$\mathrm{Sc_{Hf}}$–$\mathrm{H_{i}}$ in HfO$_2$ (hafnium oxide) in Pca2$_1$, no. 29 (charge -1, spin 1/2, about C1 symmetry, nucleus: Hf with 7 O at 2.03 to 2.27 Å, 4.71 Å from the atom with the most spin) was studied in DD-PBE0 on HSE06 geometries (remark: hardly checked against measurements for such a metal; this charge is never the stable one; the electron may be partly the host's own; the orbital term is left out, and may be large; the isotropic part lacks core polarization), where its isotropic ¹⁷⁷Hf hyperfine coupling a equals 21.0 MHz and its axial ¹⁷⁷Hf hyperfine coupling b (A∥ = a + 2b) equals 0.62 MHz.